At the RPBE//rev-vdW-DF2 level, Co(C<sub>2</sub>H<sub>5</sub>)Cl* → Co(C<sub>2</sub>H<sub>4</sub>)Cl* + H* on Co(0001) (remark: this method puts whole depositions too far uphill) shows a reaction energy (each species adsorbed separately) of -0.07 eV.

According to r²SCAN ΔSCF on r²SCAN+rVV10 geometries, an O atom (bonded to H and C; donating an H bond to O) of intact adsorbed acetic acid on hydroxylated monoclinic ZrO2(-111), with 4.5 bridging OH per nm² (coverage 0.75 per nm²) (remark: not checked against measurements; at best metastable, as a reacted form is lower; a bond of the surface opens) has a core-level O 1s binding-energy shift (relative to O bonded to H and C in gaseous AcOH) of -2.52 eV, an initial-state part of the O 1s shift (relative to O bonded to H and C in gaseous AcOH) of -0.69 eV and a final-state (screening) part of the O 1s shift (relative to O bonded to H and C in gaseous AcOH) of -1.83 eV.

At the r²SCAN+rVV10//rev-vdW-DF2 level, adsorbed MoO<sub>2</sub>(C<sub>2</sub>H<sub>4</sub>)Cl on Mo(110) (remark: the same calculation in rev-vdW-DF2 missed its lab check) shows a formation energy (against Mo(s), CH4(g), HCl(g), H2O(g) and H2(g)) of -3.20 eV.

At the LC-ωPBE-D3(BJ)/SMD//B3LYP-D4 level, the aqueous cleavage of the Si-Si bond of SiH3-SiH3 (a cluster model of silicon) by HO2⁻ (keeping its O-O bond) (1 M etchant, 3 more waters treated explicitly, associative channel) (remark: this method missed its lab check) shows a Gibbs energy barrier at 25 °C (largest rise from the reactants or any minimum reached first) of 75.2 kJ/mol and a log10 of the Eyring rate per bond in s⁻¹ (25 °C, 1 mol/L of etchant) of -0.4.

According to HSE06, N on S's site in free-standing monolayer GaS (remark: such sites, shapes and spins missed their lab check) has a net spin moment (charge +1) of 0.0 μB, a distance from the N atom to its nearest neighbour, Ga (charge +1) of 1.79 Å, a Bader charge of the N atom (charge +1) of -1.57 e, a net spin moment (charge 0) of 1 μB, a distance from the N atom to its nearest neighbour, Ga (charge 0) of 1.94 Å and a Bader charge of the N atom (charge 0) of -1.30 e.

At the r²SCAN+rVV10 level, the band of the scissor of NH2 bonded to two Si (one mode per cell) at the reacting site before the step N-MoCl4* + NH3 → N-MoCl3(NH2)* + HCl (earlier: MoCl5 binds at N-H and loses Cl as HCl; one surface proton had also moved) on β-Si<sub>3</sub>N<sub>4</sub>(0001) surface terminated with 6.0 NH<sub>2</sub> and 6.0 NH per nm² (lateral cell size 1.5 nm²) (remark: not checked against measurements) shows an infrared intensity (per cell, field normal to the surface) of 24 km/mol.

At the TASK level, a Si dangling bond (backed by three Si, a centre of the Pb family) near the interface of Si<sub>4</sub>O<sub>5</sub>N<sub>2</sub>/Si(001) (z = 0.9 Å into Si, with z = 0 at interface 1) (remark: one site in one model; shallow levels aren't counted) shows a stable charge with the Fermi level at the VBM of Si of 0.00 e and a stable charge with the Fermi level at the CBM of Si of -1 e.

According to LAK + defect scattering theory, off-center substitutional Cl at the Mo site in molybdenum disilicide (MoSi<sub>2</sub>) (I4/mmm, #139) (remark: not checked against measurements; only the initial slope, as a whole at.% may add far less) has a residual resistivity in the dilute limit (averaged over directions) of 117 μΩ cm per at.%.